DFT results

NbW₂Au₃ (P4/mmm)
functional: r2SCAN meta-GGA
atomic volume: 16.6 Å3/atom

Mg₂SeTe (I4̄2d)
functional: MACE-MPA-0 (machine-learned potential)
atomic volume: 30.3 Å3/atom

lithium indium oxide (LiInO₂) (I4̄2d)
functional: GGA-PBEsol
electron effective mass m*: 0.31 m0

LiTiTe2 (P-3m1), on the lattice of LiScTe2
functional: r2SCAN meta-GGA
net magnetic moment μ: 0.25 μB/atom